First-principles data

r2SCAN gives CaTi3O7 in Pnma a one-dimensional r.m.s. amplitude of vibration of calcium atoms at 0 K of 0.050 Å, a one-dimensional r.m.s. amplitude of vibration of titanium atoms at 0 K of 0.040 Å and a one-dimensional r.m.s. amplitude of vibration of oxygen atoms at 0 K of 0.060 Å.
r2SCAN gives AgScHfS4 in Imma a one-dimensional r.m.s. amplitude of vibration of silver atoms at 0 K of 0.047 Å, a one-dimensional r.m.s. amplitude of vibration of scandium atoms at 0 K of 0.049 Å, a one-dimensional r.m.s. amplitude of vibration of hafnium atoms at 0 K of 0.035 Å and a one-dimensional r.m.s. amplitude of vibration of sulfur atoms at 0 K of 0.050 Å.
r2SCAN predicts that Y(CN2)F in P21/m has a one-dimensional r.m.s. amplitude of vibration of yttrium atoms at 0 K of 0.036 Å, a one-dimensional r.m.s. amplitude of vibration of carbon atoms at 0 K of 0.055 Å, a one-dimensional r.m.s. amplitude of vibration of nitrogen atoms at 0 K of 0.060 Å and a one-dimensional r.m.s. amplitude of vibration of fluorine atoms at 0 K of 0.059 Å.
r2SCAN gives Ti2Mn2CoS8 in C2/m, No. 12 a one-dimensional r.m.s. amplitude of vibration of cobalt atoms at 0 K of 0.048 Å, a one-dimensional r.m.s. amplitude of vibration of manganese atoms at 0 K of 0.045 Å, a one-dimensional r.m.s. amplitude of vibration of titanium atoms at 0 K of 0.051 Å and a one-dimensional r.m.s. amplitude of vibration of sulfur atoms at 0 K of 0.051 Å.
r2SCAN+rVV10 predicts that CaHAsO4·2H2O in Cc, No. 9 has a one-dimensional r.m.s. amplitude of vibration of calcium atoms at 0 K of 0.050 Å, a one-dimensional r.m.s. amplitude of vibration of hydrogen atoms at 0 K of 0.138 Å, a one-dimensional r.m.s. amplitude of vibration of arsenic atoms at 0 K of 0.039 Å and a one-dimensional r.m.s. amplitude of vibration of oxygen atoms at 0 K of 0.069 Å.
r2SCAN predicts that orthorhombic TiSm2O5 has a one-dimensional r.m.s. amplitude of vibration of samarium atoms at 0 K of 0.031 Å, a one-dimensional r.m.s. amplitude of vibration of titanium atoms at 0 K of 0.037 Å and a one-dimensional r.m.s. amplitude of vibration of oxygen atoms at 0 K of 0.056 Å.
r2SCAN gives Sc3CuO in Cmcm a one-dimensional r.m.s. amplitude of vibration of scandium atoms at 0 K of 0.045 Å, a one-dimensional r.m.s. amplitude of vibration of copper atoms at 0 K of 0.047 Å and a one-dimensional r.m.s. amplitude of vibration of oxygen atoms at 0 K of 0.058 Å.
r2SCAN+rVV10 gives Bi4Au3Pr3 in I-43d, No. 220 a one-dimensional r.m.s. amplitude of vibration of praseodymium atoms at 0 K of 0.037 Å, a one-dimensional r.m.s. amplitude of vibration of gold atoms at 0 K of 0.036 Å and a one-dimensional r.m.s. amplitude of vibration of bismuth atoms at 0 K of 0.033 Å.
r2SCAN predicts that Ag4TeS5 in I4/m, No. 87 has a one-dimensional r.m.s. amplitude of vibration of silver atoms at 0 K of 0.046 Å, a one-dimensional r.m.s. amplitude of vibration of tellurium atoms at 0 K of 0.037 Å and a one-dimensional r.m.s. amplitude of vibration of sulfur atoms at 0 K of 0.062 Å.
r2SCAN+U predicts that Ca2NiPtO6 in P21/c has a one-dimensional r.m.s. amplitude of vibration of calcium atoms at 0 K of 0.049 Å, a one-dimensional r.m.s. amplitude of vibration of nickel atoms at 0 K of 0.039 Å, a one-dimensional r.m.s. amplitude of vibration of platinum atoms at 0 K of 0.027 Å and a one-dimensional r.m.s. amplitude of vibration of oxygen atoms at 0 K of 0.058 Å.
r2SCAN gives magnesium fluoride in I41/amd, No. 141 a one-dimensional r.m.s. amplitude of vibration of magnesium atoms at 0 K of 0.050 Å and a one-dimensional r.m.s. amplitude of vibration of fluorine atoms at 0 K of 0.061 Å.
r2SCAN+rVV10 predicts that YTlSe2 in R-3m, No. 166 has a one-dimensional r.m.s. amplitude of vibration of thallium atoms at 0 K of 0.045 Å, a one-dimensional r.m.s. amplitude of vibration of yttrium atoms at 0 K of 0.041 Å and a one-dimensional r.m.s. amplitude of vibration of selenium atoms at 0 K of 0.044 Å.